Formula  Symmetry  Case  Functional  Remark  Result
neutral loss of OH on electron ionization of gaseous TiF3(OH) (products: TiF3⁺ + OH + 2 e⁻)  -  -  ωB97M-V//ωB97X-D3(BJ)  not checked against measurements  thermochemical onset at 0 K 13.90 eV
self-trapped holes (a peroxide at charge +2) in amorphous In-Ga-Zn oxide (In:Ga:Zn = 1:3:2)  -  on atoms within a few Å of an O site at the top of the valence band, originally bonded to Zn at 1.89 Å, Zn at 1.98 Å, In at 2.04 Å  DD-PBE0  a learned potential made the glass; not checked against measurements, and a related check on crystals missed; one site in one model  (2+/0) level's depth below the conduction band minimum 2.30 eV; (2+/0) level relative to the valence band maximum 1.56 eV
a-SiO2 slab with 4.1 surface OH per nm²  -  bis(cyclopentadienyl)dimethylhafnium adsorbed on a full inhibitor layer of acetic acid (bound by AcOH + OH* → C2H3O2* + H2O; 3.4 per nm²), 1.45 nm² cell  HSE06-D3(BJ)//r2SCAN+rVV10  not checked against measurements; one patch of a glass that a learned potential made; the slab has a lower form  E_ads of the molecule (negative = bound) -0.80 eV
Co on the Si site at the (011) twin boundary in C54 TiSi2  -  one solute atom per 1.13 nm², with a the shortest axis and c the longest  RPBE  not checked against measurements  E_seg at the most stable segregation site, relative to a substitutional site in bulk TiSi2 (negative if bound) -0.55 eV
gas-phase reaction SiCl3(CH2CH2CH3) + SiH3OSiOSiH3 → SiCl(OSiH3)2(SiCl2(CH2CH2CH3))  -  second reactant: a molecular model of a twofold Si, which is a silylene; surface modeled: silica  ωB97M-V//ωB97X-D3(BJ)  -  Eckart tunnelling factor κ at 100 °C for the highest TS 1; Eckart tunnelling factor κ at 200 °C for the highest TS 1; Eckart tunnelling factor κ at 300 °C for the highest TS 1; Eckart tunnelling factor κ at 400 °C for the highest TS 1
diamond cubic silicon  -  Si_i–Au_Si, charge -1, C3v symmetry, atom: the defect's Si, with 1 Au and 9 Si as neighbours  HSE06 at r2SCAN's lattice  -  ωE (stiffest axis, all other atoms clamped, 64-site cell, 1 k-point) 389 1/cm
LiLuSn  P63mc  r2SCAN structure  HSE06  this method found a gap on its coarse mesh, which may be false  ballistic conductance per unit area across the (0001) plane 0.112 ×10¹⁵ S/m²; ballistic conductance per unit area across the (10-10) plane 0.134 ×10¹⁵ S/m²; ballistic conductance per unit area across the (11-20) plane 0.135 ×10¹⁵ S/m²; ballistic conductance per unit area across the (10-11) plane 0.127 ×10¹⁵ S/m²
amorphous In-Ga-Zn-O (In:Ga:Zn = 1:1:2)  -  Ga atom (with a share of the trapped electrons; neighbours O at 1.86, 1.92 and 1.96 Å; nearest metal Zn at 2.57 Å; 1.54 Å from the defect) at an O vacancy (charge 0; the missing O was bonded to 1 Ga and 2 Zn; nearest metals Ga at 1.5 Å, Zn at 1.6 Å, Zn at 2.0 Å, Zn at 3.5 Å and Zn at 3.6 Å)  r2SCAN  not checked against measurements; a learned potential made the glass; with the core hole its sign may differ  initial-state Ga 1s core-level shift (CLS) from the mean Ga binding energy in the defect-free film 0.28 eV; Ga 1s binding energy shift without final-state effects, relative to the same atom in the absence of the defect 0.40 eV
β-ZrF4 (-111) surface  -  reaction Zr* + NH3(g) → Zr(NH3)* at a top Zr atom (originally bonded to 6 F), 1.80 nm² cell  rev-vdW-DF2//r2SCAN+rVV10  not checked against measurements; a state may be metastable  ΔE_rxn for the ligand-uptake step -1.09 eV
one Ag atom on suspended single-layer 1H-MoS2 with two adjacent S2 double vacancies, each an empty column  -  where it lands, in a periodic sheet of 77 atoms  r2SCAN+rVV10  -  HOMO energy relative to the vacuum level on the atom's side -5.45 eV; energy of the lowest unoccupied state referenced to the atom-side vacuum level -4.92 eV
reaction cyclo[CH(SiH3)CHCHCHCH]* → (Cp)* + SiH3* on Co/Si-terminated CoSi2(110)  -  -  rev-vdW-DF2  this method missed its lab check; it probably has a faster way to split  activation energy from the adsorbed reactant 1.98 eV; ETS − E(gas-phase reactant) 0.56 eV
the reactant complex of the gas-phase protolysis WCl6 + N2H4 → W(NH2NH)Cl5 + HCl  -  singlet  ωB97X-D3(BJ)  -  H-Cl bond distance (bond that forms during the reaction) 2.32 Å; MBO of the H–Cl bond that forms in the reaction 0.03
monoclinic hafnium oxide  P21/c  Nb_Hf, charge +1  HSE06 (partly with r2SCAN force constants) + T-matrix  not checked against measurements; the defect's scattering is probably a little low; a weak resonance can come from the cell's size; the host's anharmonic force constants fit less well than usual  phonon-scattering resonance frequency f_res 8.2 THz
copper  Fm-3m  adsorbed atomic F on the (111) surface, unreconstructed, with the A step (close-packed, with a square microfacet), on the vicinal (557) surface with terraces 12.4 Å wide, one F per 7.6 Å of step  r2SCAN+rVV10 on rescaled PBEsol geometries  not checked against measurements  energetic preference for the best step site over the best terrace site (positive for accumulation at steps) 0.36 eV; ΔE_step per unit step length (F, terrace → step) -47 meV/Å; log₁₀(θ_step/θ_terrace) for the most favorable step and terrace sites in the dilute Boltzmann limit at 25 °C 6.1; log₁₀(θ_step/θ_terrace) for the most favorable step and terrace sites in the dilute Boltzmann limit at 200 °C 3.8; log₁₀(θ_step/θ_terrace) for the most favorable step and terrace sites in the dilute Boltzmann limit at 400 °C 2.7
wurtzite-structure GaN with 18.8% cation-site occupancy by hafnium and 6.25% charge-compensating metal-site vacancies  -  stress-free, one quasi-random Ga36Hf9N48 cell  r2SCAN  not checked against measurements  open-circuit longitudinal sound velocity along the c axis 5.79 km s⁻¹
layered hexagonal GaN (layers constrained to be planar) doped with 6.25% Zn on the cation sublattice and charge-compensated by 2.08% vacancies on the N sublattice  -  stress-free, one quasi-random Ga45Zn3N47 cell  PBEsol  not checked against measurements  unit-cell edge length a 3.326 Å; unit-cell dimension along the c axis 4.688 Å
gas-phase dissociation AlMe2(PH3)⁻ → AlMe(PH3)⁻ + CH3  -  -  ωB97M-V//ωB97X-D3(BJ)  not checked against measurements  ΔE of dissociation at 0 K 2.77 eV
the gas-phase ion-pair formation e⁻ + AsH(NMe2) → AsH⁻ + NMe2⁺ + e⁻  -  -  PBE0-D3(BJ)//ωB97X-D3(BJ)  not checked against measurements; a ground state's spin is unsure; the ion is taken intact, though it has a lower isomer  thermochemical onset at 0 K 9.98 eV
one Ta atom on free-standing monolayer 1T-TiS2 with two S vacancies, one in each face and as close as they can be  -  -  rev-vdW-DF2 on r2SCAN+rVV10 geometries  the same calculation in r2SCAN+rVV10 missed its lab check; includes a lasting relaxation of the sheet; the empty opening is metastable; a lower state that displaces an atom of the sheet isn't counted  binding energy at the most stable site, relative to the free atom (positive = bound) 7.09 eV; energy of the lowest-energy site referenced to the adatom on the pristine sheet -0.35 eV
threefold-coordinated Ge with two Si and one Ge neighbours and an unpaired dangling bond, near SiO2 on relaxed Si0.25Ge0.75(001)  -  0.9 Å into the Si0.25Ge0.75 from interface 1, total charge 0, reaction: Ge-H → bare Ge + H in a nearby bond  RPBE  one path at one site in one model; the same calculation in HSE06 missed its lab check  barrier for the forward reaction 1.88 eV
half-Heusler MgPdSb  -  r2SCAN structure  r2SCAN  -  ρ₀ × λ, isotropic constant electron mean free path 11.4 ×10⁻¹⁶ Ω m²
amorphous In-Ga-Zn-O (In:Ga:Zn = 1:2:1)  -  O atom (bonded to 1 Ga and 2 Zn; to 2 Ga and 1 Zn without the defect; 3.40 Å from the defect) at interstitial H (charge +1; as a hydroxyl; nearest metals Ga at 2.4 Å, Ga at 2.4 Å, Ga at 2.7 Å, Ga at 2.8 Å and Ga at 3.2 Å)  r2SCAN  not checked against measurements; a learned potential made the glass; includes a lasting rearrangement of the glass; without the cell's charged background, about 0.2 eV higher per unit of positive charge; with the core hole its sign may differ  initial-state O 1s core-level shift (CLS) from the mean O binding energy in the defect-free film -0.30 eV; O 1s binding energy shift without final-state effects, relative to the same atom in the absence of the defect -0.41 eV
substitutional Zn on the Sn site in freestanding 1T-SnSe2 monolayer  -  -  r2SCAN+rVV10  depends on the cell's size; the same atoms are lower as another defect; such values missed their lab check  (+/0) level relative to the valence band maximum 0.57 eV; (+/0) level's depth below the conduction band minimum 0.53 eV; ε(+1/0) vs. vacuum -5.77 eV
a free-standing (101) film of 10 cation layers cut from rutile (P42/mnm) TiO2  -  bare  r2SCAN+rVV10  not checked against measurements  avg. cation Bader charge, cation layer no. 1 from surface, avg. of both faces 2.29 e; avg. cation Bader charge, cation layer no. 2 from surface, avg. of both faces 2.35 e; avg. cation Bader charge, cation layer no. 3 from surface, avg. of both faces 2.36 e; avg. cation Bader charge, cation layer no. 4 from surface, avg. of both faces 2.37 e; avg. cation Bader charge, cation layer no. 5 from surface, avg. of both faces 2.37 e
one excess H2O in molecular or dissociated (2 OH) form in a-InGaZnO (In/Ga/Zn = 2/1/3)  -  at a site beside a void where it rests at charge 0 as two hydroxyls, with O bonded to Zn at 2.01 Å, In at 2.18 Å, In at 2.30 Å, and O bonded to Zn at 1.92 Å, In at 2.13 Å  HISS  a learned potential made the glass; not checked against measurements, and a related check on crystals missed; one site in one model  E_2OH − E_molecule -0.95 eV
monoclinic HfO2(010) sandwiched between TiN(001) electrodes  -  O atom (bonded to 4 Hf at 2.13 to 2.46 Å and 1 Ti at 2.30 Å; 2.2 Å into the monoclinic HfO2(010) from the electrode's outer plane) in a stack  LAK ΔSCF on r2SCAN geometries  atoms' shifts narrowly missed their lab check; one small model of the interface; the stack has a lower, rebuilt form; the shift's zero is unsure by a few tenths of an eV  O 1s CLS vs. mean BE in m-HfO2(010) at 3–5.5 Å from the metal 0.59 eV
Ru(CH2CHCHCH2)(PhEt) adsorbed on Ru(0001) precovered with 10.1 H per nm²  -  1.59 nm² cell, PhEt: ethylbenzene  RPBE//rev-vdW-DF2  the same calculation in rev-vdW-DF2 missed its lab check on clean surfaces; the search may have missed a lower arrangement of the layer  binding energy to the surface (negative if bound) 0.02 eV; change in adsorption energy relative to the clean surface (positive = weaker binding) 0.42 eV
amorphous InGaZnO4 of low density (4.75 g/cm³)  -  O atom (bonded to 1 In, 1 Ga and 1 Zn at 1.86 to 2.08 Å), defect-free, quenched sample 8  LAK on r2SCAN geometries  such values missed their lab check; a learned potential made the glass  electric quadrupole coupling constant C_Q of the O-17 nucleus 5.58 MHz
2H-MoSe2:P (P63/mmc, [P] = 5.0×10²⁰ cm⁻³, 1.56% of Se sites)  -  bulk layered crystal, periodic array of neutral dopants, at the undoped r2SCAN+rVV10 lattice, no spin-orbit coupling  TASK on r2SCAN+rVV10 geometries  not checked against measurements; the sampled k-points may miss some valleys  hole Fermi energy (Ev − EF) with the acceptors replaced by host atoms and their holes compensated by jellium 0.253 eV
gaseous In(iPr-fmd)2⁺  -  singlet, cation of: bis(N,N'-diisopropylformamidinato)indium  ωB97X-D3(BJ)  -  Hirshfeld charge of the indium atom 0.74 e; Hirshfeld charge on each N,N'-diisopropylformamidinato ligand 0.13 e
Ti(cyclo[CCHCHCHCH])(N(CH3)2)3 adsorbed on N/Ti-terminated TiN(100)  -  -  rev-vdW-DF2  -  Ti-C bond length of the adsorbed species 2.11 Å; maximum C-C bond length within the adsorbate 1.45 Å
monolayer SnS2 on a polar monolayer of α-In2Se3-type Ga2S3  -  1×1 on 1×1 cells, the polar layer strained to fit, the polar layer's dipole away from SnS2, which lies on its sixfold side  r2SCAN+rVV10  not checked against measurements  ΔEv (SnS2 edge minus polar-layer edge) 0.154 eV; valence-band maximum (VBM) energy of SnS2 aligned to the vacuum beneath the polar layer -5.588 eV; conduction-band offset (CBO) of SnS2 with respect to the polar layer -0.004 eV; energy of the SnS2 conduction band bottom minus the vacuum energy under the polar layer -3.625 eV